DFT results

monoclinic hafnium oxide (space group P2_1/c), defect pair of interstitial H and Sc at the Hf position (H_i–Sc_Hf), charge -1, spin 1/2, about C1 symmetry, nucleus: Hf with 7 O at 2.04 to 2.24 Å, 3.38 Å from the atom with the most spin | r2SCAN on HSE06 geometries (remark: hardly checked against measurements for such a metal; this charge is never the stable one; the orbital term is left out, and may be large; the isotropic part lacks core polarization) | Hf-177 isotropic HFCC: 20.4 MHz | ¹⁷⁷Hf dipolar HFC A_dip (A∥ = A_iso + 2A_dip): -0.96 MHz